Simulation summary

[DFT-LDA] Fe2CoPt2Ni3 (Pmmm, orthorhombic) (remark: doubtful: it includes the strain energy of another functional's geometry): formation energy = -0.11 eV/atom
[PET-OMat-S (machine-learned potential)] CdMgSe2 (Cmc21): formation energy = -0.85 eV/atom
[AM05] ScBi2Sb (Cmc2_1, orthorhombic): formation energy = -0.35 eV/atom
[PET-OMat-S (machine-learned potential)] Y4Ir3Au (P4/mmm, tetragonal): formation energy = -0.85 eV/atom
[DFT-LDA] CdZnTe2 (P3m1, trigonal): formation energy = -0.25 eV/atom
[DFT (r2SCAN)] La2PdMgSb2O2 (P-4m2, tetragonal): formation energy = -2.07 eV/atom
[DFT (PBEsol)] Fr4Mg2Se3S (Cm): formation energy = -1.21 eV/atom
[optPBE-vdW] Zr2HfCu3 (P4/mmm, tetragonal) (remark: doubtful: it includes the strain energy of another functional's geometry): formation energy = -0.12 eV/atom
[DFT (PBEsol)] Zr4CoPdP2 (Pm, monoclinic): formation energy = -1.03 eV/atom
[DFT (PBEsol)] CoAg8 (I4/mmm): formation energy = 0.16 eV/atom
[PET-OMat-S (machine-learned potential)] Mg2PdAu3Zn10 (Cm): formation energy = -0.25 eV/atom
[r2SCAN+D4] AuGaSe2 (P-4m2, tetragonal): formation energy = -0.34 eV/atom